DFT results

Within r²SCAN+rVV10, Na2AgCuCl4 (Pmn21) is found to have a distance between the nearest copper and chlorine atoms of 2.23 Å, a distance between the nearest silver and chlorine atoms of 2.56 Å and a distance between the nearest sodium and chlorine atoms of 2.80 Å.

Cr<sub>3</sub>AlC (Pm-3m) was studied in DFT-r2SCAN, where its distance between the nearest chromium and carbon atoms equals 1.97 Å and its distance between the nearest chromium and aluminum atoms equals 2.79 Å.

Within DFT-r2SCAN, Pd8Sn2Te (I4/mmm) is found to have an imaginary part of the interband dielectric function at 0.5 eV of 79, an imaginary part of the interband dielectric function at 0.75 eV of 52, an imaginary part of the interband dielectric function at 1 eV of 31, an imaginary part of the interband dielectric function at 1.25 eV of 30, an imaginary part of the interband dielectric function at 1.5 eV of 26 and an imaginary part of the interband dielectric function at 2 eV of 17.

Within DFT-r2SCAN, LaRuSn3 (I4mm) is found to have a ratio of absorption cross-section to particle volume for a small sphere suspended in water at wavelengths of 400 to 700 nm of 14 μm²/μm³ and a ratio of absorption cross-section to particle volume for a small sphere suspended in water at wavelengths of 700 to 1350 nm of 4.4 μm²/μm³.

Within DFT-r2SCAN, TaV<sub>3</sub>Mn<sub>4</sub> (Pmmm) is found to have an imaginary part of the interband dielectric function at 3 eV of 22 and an imaginary part of the interband dielectric function at 5 eV of 11.

Within r²SCAN+rVV10, YPSe<sub>4</sub> (P-1) is found to have an effective mass of electrons of 0.80 m0.

FeRh<sub>2</sub>Zn (Fm-3m) was studied in DFT-r2SCAN, where its real part ε<sub>1</sub> of the complex permittivity for 633 nm light equals 7.3 and its imaginary part of the dielectric function at 633 nm equals 35.

Within r²SCAN+U, BaCaFe<sub>4</sub>O<sub>7</sub> (Cc) is found to have a mass density of 4.67 g/cc.

Within r²SCAN+rVV10, RbLa<sub>2</sub>CuS<sub>4</sub> (Cmcm) is found to have a m<sub>e</sub>* along a of 0.43 m0, an electron effective mass m<sub>e</sub>* along the b direction of 0.96 m0 and an electron effective mass m<sub>e</sub>* along the c direction of 2.4 m0.

Within DFT-r2SCAN, ErRhB<sub>4</sub> (Pbam) is found to have an average Er Bader charge of 1.76 e, an average Rh Bader charge of -0.15 e and an average B Bader charge of -0.40 e.

Hg2Te2O7 (C2/c) was studied in DFT-r2SCAN, where its elastic stiffness C44 equals 24.4 GPa, its elastic stiffness C55 equals 45.0 GPa, its elastic stiffness C66 equals 30.0 GPa, its elastic stiffness C15 equals 21.1 GPa, its elastic stiffness C25 equals -18.1 GPa and its elastic stiffness C35 equals 38.6 GPa.

Within DFT-r2SCAN, SrMnAl<sub>4</sub> (Pmma) is found to have a bare plasma frequency ω<sub>pl</sub> of 3.09 eV, a Fermi velocity v<sub>F</sub> (rms) of 4.46 ×10⁵ m/s, a resistivity–mean free path product (ρλ) of 26.2 ×10⁻¹⁶ Ω m², a ħω_p,min of 2.86 eV, a largest intraband plasma frequency of 3.23 eV and a product of bulk resistivity and mean free path (ρ<sub>0λ</sub>) along the optimal axis of 24.1 ×10⁻¹⁶ Ω m².

Within DFT-r2SCAN, LaMgGa<sub>3</sub> (Cmcm) is found to have a (ρλ)_max (worst transport axis) of 34.0 ×10⁻¹⁶ Ω m².

Nb<sub>2</sub>Ni<sub>2</sub>Ru (P4/mbm) was studied in DFT-r2SCAN, where its imaginary part of the interband dielectric function at 0.5 eV equals 75, its imaginary part of the interband dielectric function at 0.75 eV equals 51, its imaginary part of the interband dielectric function at 1 eV equals 41, its imaginary part of the interband dielectric function at 1.25 eV equals 32, its imaginary part of the interband dielectric function at 1.5 eV equals 25 and its imaginary part of the interband dielectric function at 2 eV equals 30.

Ti4Ir3 (P-1) was studied in DFT-r2SCAN, where its distance between the nearest titanium and iridium atoms equals 2.60 Å and its minimum Ti–Ti interatomic distance equals 2.67 Å.

OsTe<sub>2</sub>Cl<sub>12</sub> (P-1) was studied in r²SCAN+rVV10 shifted to the HSE06 gap, where its calculated absorption threshold measured from the band-gap energy equals 0.06 eV, its threshold energy for direct absorption of 10 per micrometer equals 3.14 eV, its direct-transition absorption coefficient α(589 nm) equals 1.7 per μm and its η<sub>max</sub> of an ideal 0.5 μm thick solar cell (direct transitions only) equals 22.0 %.